{"formula": "InGa3PBi3", "sg": "R3m", "xc": "DFT-PBE", "E_f [eV per atom]": -0.01}
{"formula": "SnS2", "sg": "I-42d, no. 122", "case": "(110) face, film 9.5 angstroms in thickness", "xc": "HSEsol", "valence band maximum below the vacuum level [eV]": 6.95, "experimental value": "SnS2 (P-3m1): ionisation energy 6.44 eV (single crystal, 300 K, slight surface contamination, possible band bending, XPS)"}